Simulation summary

We ran r2SCAN meta-GGA on a SnMg₈(331) slab in Cmcm, No. 63 and found that its electron work function is 3.8 eV.
We ran r2SCAN meta-GGA on a RhPrSi₂(021) slab in Cmcm, No. 63 and found that its electron work function is 3.0 eV.